Simulation summary

Formula, Space group, Method, Result
Li9Fe5O14, P-1, r2SCAN+U, formation energy per atom -1.86 eV/atom
Li2YBS4, I-42m, HSE, calculated VBM–CBM gap 2.43 eV
rubidium cobalt oxide (Rb2Co2O5), C2, r2SCAN+U, formation energy per atom -1.19 eV/atom
potassium lithium zinc telluride (KLiZnTe2), I-4m2, r²SCAN, formation energy per atom -1.01 eV/atom
dipotassium monosulfide, Fm-3m, HSEsol, calculated VBM–CBM gap 3.30 eV
intermetallic Ti2Cu4Sn3, P3m1, r²SCAN, rigidity modulus 32 GPa; E 88 GPa
Li3PS4, I-42m, r²SCAN, formation energy per atom -1.07 eV/atom
CdSb2O6, P-31m, r2SCAN with spin-orbit coupling, VBM spin splitting (r2SCAN) 0.000 meV; Rashba spin-orbit coupling strength at the top of the valence band in r2SCAN 0.00 eV Å; CB-edge spin splitting Δc from r2SCAN 0.000 meV; Rashba coupling strength αR at the bottom of the conduction band in r2SCAN 0.00 eV Å; valley splitting at the valence band maximum (r2SCAN) 0.000 meV
rubidium scandium molybdenum selenide (Rb5Sc3Mo2Se10), C2/m, HSE, calculated VBM–CBM gap 2.04 eV
elpasolite Rb2KCuF6, -, r²SCAN, F2 release energy 4.20 eV per molecule; first-step weight loss due to F2 release 4.9 %
intermetallic TaOs6Ir3, R3m, r²SCAN, D_calc 21.95 g cm⁻³; ΔE vs. competing phases 68 meV atom⁻¹; cohesive energy of the solid 8.04 eV/atom; DOS at EF 0.38 per eV per atom
potassium niobium vanadium sulfide (K2NbVS4), Pmma, r2SCAN+rVV10, relative mass loss Δm/m0 for the first S removal step 4.6 %